Calculated properties

tetragonal Hf₀.₂₅Zr₀.₇₅O₂:Ge (P42/nmc, Ge at 3.12% of cations) (no applied stress, one SQS realization with cell contents Zr₂₄Hf₇GeO₆₄) was studied in r2SCAN+rVV10 (remark: not checked against measurements), where its mean optical dielectric constant equals 5.00.
the reaction Zn(hfac)* → Zn* + hfac* on Ir(111) (hfac: hexafluoroacetylacetonate) was studied in rev-vdW-DF2, where its Zn–O distance in the transition state, breaking bond equals 2.65 angstrom, its magnitude of the imaginary frequency at the transition state in the rigid-slab approximation equals 41 cm-1, its net charge on the adsorbate at the saddle point (Bader partitioning) equals -0.60 e and its zero-point energy correction to the forward activation energy equals -0.03 eV.
bare, smooth C40-VSi₂ (101̄1) facet ending in a silicon layer (terminated with the top layer 0.52 Å above the next (Si/V) layer, (1×1) surface cell) was studied in PBEsol + Boltzmann transport (remark: the same calculation in r2SCAN missed its lab check on pure metals), where its 1 − p, with p the Fuchs specularity parameter (0 for specular reflection) equals 0.564, its ⟨Δρ·d⟩ per surface, average over current directions, thick film equals 18.86 μΩ cm nm, its (ρ_film − ρ_0)·t/2 for a thick film with two identical surfaces, j ∥ [12̄10] equals 17.35 μΩ cm nm, its (ρ_film − ρ_0)·t/2 for a thick film with two identical surfaces, j ∥ [101̄2̄] equals 20.38 μΩ cm nm, its unrelaxed 1 − p, with p the Fuchs specularity parameter (0 for specular reflection) equals 0.551 and its surface-scattering contribution to the resistivity–thickness product per surface, thick-film limit, for fully diffuse scattering (p = 0) equals 33.45 μΩ cm nm.
gaseous GaO (name: gallium monoxide) was studied in ωB97M-V//ωB97X-D3(BJ), where its contribution of oxygen 2p atomic orbitals to the molecular orbital holding the excess electron in the relaxed anion equals 54 %, its contribution of gallium 4s atomic orbitals to the molecular orbital holding the excess electron in the relaxed anion equals 25 %, its contribution of gallium 4p atomic orbitals to the molecular orbital holding the excess electron in the relaxed anion equals 13 %, its residual weight of the relaxed anion's extra-electron orbital after projecting out the occupied free-atom shells equals 8 % and its r.m.s. radius of the attached electron's orbital in the geometry-optimised anion equals 1.9 angstrom.
Within PBEsol ΔSCF on HSE06 geometries, an Al atom (bonded to 4 O at 1.73 to 1.81 Å; 1.8 Å from the defect's centre; 1.5 Å into the amorphous Al2O3 from the interface at the Ga face (0001) of GaN) at an O vacancy (charge +2; 2.7 Å into the amorphous Al2O3 from the interface at the Ga face (0001) of GaN) in a stack of Al2O3 on GaN(0001) (remark: atoms' shifts narrowly missed their lab check; one small model of the interface; the glass has partly ordered; includes a wider rearrangement of the stack; atoms move off their sites; the frozen core made Al's shifts 12% off in test molecules) is found to have a change in the same atom's Al 2p binding energy on introducing the defect of 0.23 eV, an initial-state component of the Al 2p CLS vs. the same atom in the defect-free cell of 0.27 eV and a final-state contribution to the Al 2p core-level shift relative to the same atom without the defect of -0.04 eV.
Within r2SCAN with semicore states, a Ga atom (bonded to 5 O at 1.84 to 2.28 Å) in Ga₂O₃ (amorphous) (quenched, defect-free, sample ID 1) (remark: such values missed their lab check; a learned potential made the glass; the sign means little, as η is near 1) is found to have a C_Q(⁷¹Ga) of -23.3 MHz.
An In atom (neighbours O at 2.09, 2.11, 2.14, 2.17 and 2.21 Å; nearest metal Zn at 3.12 Å; 5.17 Å from the defect) at an O vacancy (charge +1; the missing O was bonded to 1 In, 1 Ga and 1 Zn; nearest metals In at 1.9 Å, Zn at 2.1 Å, Ga at 2.3 Å, In at 3.0 Å and In at 3.4 Å) in InGaZnO₄ (amorphous) was studied in HSE06 on r2SCAN geometries (remark: a learned potential made the glass; it may ionize in a larger cell; this form is never the stable one in HSE06), where its site-projected s spin magnetisation (PAW sphere) equals 0.004 electrons, its p-projected spin density integrated over the atomic PAW sphere equals 0.001 electrons and its net spin of d character in the atom's projector augmented-wave sphere equals 0.001 electrons.
Within HSE06 ΔSCF on r2SCAN+rVV10 geometries, a Ti atom (in Br3Ti; bonded to 3 Br, and to 4 Si of the surface) of reacted TiBr4 (split into Br3Ti (on Si) and Br (on Si)) on bare Si(100), with buckled dimers (p(2×2)) (coverage 0.85 per nm²) (remark: its lab check passed, but had no case like this; its calibration, in a metal, may not carry over; other products may be lower; less sure, as electrons probably drifted into a level that the hole pulls down; less sure for a transition metal in a compound) is found to have an E_B(Ti 2p3/2) (adsorbate-free surface E_vac = 0, calibrated to one experimental line) of 460.55 eV.
Al/Ta co-substituted Pca2₁ Hf₀.₅Zr₀.₅O₂ (Al on 3.12% of cation sites, Ta on 3.12% of cation sites) (mechanically free, single SQS configuration Hf₁₅Zr₁₅AlTaO₆₄, uniform polarization flip, spacer layers turn polar and polar layers turn into spacers) was studied in r2SCAN+rVV10 (remark: not checked against measurements; another path to the same state is lower), where its polarization reversal barrier equals 71.0 meV per formula unit.
An O atom (bonded to 1 In and 2 Ga; 3.36 Å from the defect) at interstitial H (charge +1; as a hydroxyl; nearest metals Ga at 2.3 Å, Ga at 2.4 Å, Ga at 2.5 Å, In at 3.1 Å and In at 3.2 Å) in amorphous In-Ga-O with In:Ga = 1:5 was studied in DFT (r2SCAN) (remark: such values missed their lab check; a learned potential made the glass), where its NQCC C_Q for ¹⁷O equals 5.31 MHz and its η (EFG) equals 0.59.
Within RPBE//rev-vdW-DF2, the reaction HN(CH3)2* → N(CH3)2* + H* on Si-terminated tetragonal MoSi2(112) precovered with 2.4 N(CH3)2 per nm² (A = 1.24 nm²) (remark: any barrier to entering the layer is left out) is found to have a transition-state level on the energy profile, with the gas-phase reactant as zero of 0.87 eV.
Be on Al's site in ScAl7N8 (space group Cm) (an ordered alloy, on the 2a site with 4 N neighbours at a mean 1.91 Å, with the pure elements as reservoirs) was studied in hybrid DFT (HSE06) (remark: not checked against measurements), where its formation energy for E_F in the middle of the band gap equals 1.99 eV, its thermodynamically stable charge state at E_F = E_VBM + E_g/2 equals -1 e, its ΔE_f(q = +1) with the Fermi energy at the VBM equals 2.76 eV, its ΔE_f(q = 0) with the Fermi energy at the VBM equals 3.31 eV and its ΔE_f(q = -1) with the Fermi energy at the VBM equals 4.68 eV.